Calculated properties

| Formula | Space group | Case | Theory | Remark | Result |
|---|---|---|---|---|---|
| Hf4Rh3Zn | I4/mmm | - | r²SCAN | - | length of lattice vector a 4.636 angstrom; cell length c 13.09 angstrom; calculated density 12.84 g/cm^3; avg. NN distance r_NN 2.731 angstrom; minimum atomic pair distance r_min 2.694 angstrom |
| MnRu2As | P4/mmm | - | PBEsol+DMFT | - | largest screened d-shell local moment in the paramagnetic phase 3.460 Bohr magnetons; largest unscreened (instantaneous) d-shell local moment 3.645 Bohr magnetons |
| Hf2MoO6 | C2/m | - | r²SCAN | - | computed band gap 0.0 eV |
| Sb2OS2 | Cmc21 | - | HSE | - | computed minimum direct energy gap 1.135 eV |
| PoBiBr | P3m1 | - | HSE06+D3(BJ) | - | computed band gap 1.2 eV |
| FeMnNi3 | Imm2 | - | r²SCAN | doubtful: it relaxed to a cell whose proportions differ from the given one's by over 8% | average DOS within approximately ±0.4 eV of the Fermi level 0.593 states/eV per atom; spin polarization near E_F -49.23 %; maximum local spin moment 3.669 Bohr magnetons |
| Zn2SiO4-V | Imma | Ga substituting for Zn (site 2 of 3), 1 in 8 | MACE-MPA-0 (machine-learned potential) | - | ΔE_sub 0.1 eV |
| NbCr(110) slab | Pm-3m | 4.3 Å film | LDA | - | magnetization M 0.7 μB/atom |
| ordered RbCuMnTe1.5S0.5 | C2 | - | PET-OMat-S (machine-learned potential) | not the ground state | bulk modulus K 23 GPa |
| TaW2ReSe8 | Pmm2 | - | r²SCAN+D3(BJ) | - | E_f -0.6 eV atom⁻¹ |
| Pb3CdSeTe3(010) slab | Cm | 4.4 Å film | HSE | - | electron affinity 3.1 eV |
| ordered SrSe0.25Te0.75 | Cmmm | - | GGA-PBEsol | doubtful | electron effective mass m* 0.34 m0 |